Calculated properties

Crystal & Symmetry & Method & Re ε$_{r}$ at 633 nm wavelength & Dielectric loss factor ε″ at 633 nm wavelength \\
\hline
Fe$_{4}$HfSc & F$\bar{4}$3m & r2SCAN & -1.8 & 32 \\
SnRu & Pm$\bar{3}$m & r2SCAN & 7.8 & 23 \\
Au$_{2}$Pd$_{2}$Ta & C2/m & r2SCAN & 7.3 & 27 \\
Rh6SiB3 & P21/m & r2SCAN & -2.4 & 15 \\
Ir$_{2}$La$_{2}$Ge & C2/c & r2SCAN & 4.2 & 19 \\
SnZn$_{5}$Ag$_{6}$ & P2/m & r2SCAN & -20 & 16 \\
Al$_{6}$PdY & P4/mmm & r2SCAN & -1.6 & 28 \\
RuNi$_{4}$Ti$_{5}$ & P4/mmm & r2SCAN & 6.1 & 11 \\
GaNb$_{2}$N & P6$_{3}$/mmc & r2SCAN & 11 & 34 \\
Cu$_{2}$Pt$_{3}$La & P6/mmm & r2SCAN & -4.4 & 25 \\
IrCo$_{3}$ & Pmmn & r2SCAN & -2.8 & 40 \\
GaZn$_{4}$Mg & F$\bar{4}$3m & r2SCAN & -43 & 21 \\
Cd$_{2}$PdMg$_{6}$ & P$\bar{6}$2m & r2SCAN & -24 & 22 \\
Y2MgAg2 & P4/mbm & r2SCAN & -5.8 & 13 \\
Ti4IrAl & C2/m & r2SCAN & 2.4 & 29 \\
NiSc$_{2}$P$_{2}$ & P6$_{3}$/mmc & r2SCAN & 5.9 & 9.9 \\